| crystal | space group | system | method | remark | ¹⁷O HFC principal value Aii (lowest in magnitude) [MHz] | principal component of A(¹⁷O) with the second-largest magnitude [MHz] | oxygen-17 hyperfine interaction tensor eigenvalue farthest from zero [MHz] | core-polarisation term of the isotropic ¹⁷O HFCC [MHz] |
|---|---|---|---|---|---|---|---|---|
| alpha-quartz SiO2 | P3221 | Re on Si's site, charge -1, spin 2, about C2 symmetry, nucleus: O with 2 Si at 1.59 to 1.62 Å, 3.55 Å from the atom with the most spin, mean of 2 alike | HSE06 | the ground state is unsure | -0.43 | -0.51 | -1.18 | 0.06 |